Computed values

Within HSE06, YIr3AlB (P63/mmc) (remark: doubtful: the cell and its end members may not have kept one structure) is found to have an enthalpy of mixing ΔH_mix from the P6/mmm end members YIr3B2 and YIr3Al2 of 198.1 meV atom⁻¹.